Simulation summary

According to PBEsol on HSE06 geometries, a Nb dopant on a Sn site next to a Zn dopant on a Sn site in rutile O₂Sn (charge +1, spin 1, about C1 symmetry, nucleus: Zn with 4 O at 1.93 to 2.22 Å, part of the defect, 2.32 Å from the atom with the most spin) (remark: not a gapped ground state in this method) has a ⁶⁷Zn electric quadrupole coupling e²qQ/h of 18.8 MHz and a N↑ − N↓ in the atom's Voronoi cell of 0.014 electrons.